When the (Ca_Zr + Ta_Zr) complex in baddeleyite (zirconium oxide) (charge -2, spin 1/2, about C1 symmetry, nucleus: Zr with 7 O at 2.07 to 2.27 Å, 3.46 Å from the atom with the most spin) is calculated with DD-PBE0 on HSE06 geometries (remark: hardly checked against measurements for such a metal; the isotropic part lacks core polarization), the ⁹¹Zr anisotropic hyperfine coupling constant b (A∥ = a + 2b) is -0.60 MHz.
When the (La_Hf + Hᵢ) complex in ordered Hf₀.₅Zr₀.₅O₂ in #7 (polar orthorhombic phase, Hf and Zr in alternate (001) planes, charge +1, spin 1/2, about C1 symmetry, nucleus: Zr with 7 O at 2.01 to 2.35 Å, 2.11 Å from the atom with the most spin) is calculated with HSE06 (remark: a lower, rearranged state exists; the isotropic part lacks core polarization), the ⁹¹Zr anisotropic hyperfine coupling constant b (A∥ = a + 2b) is 0.89 MHz.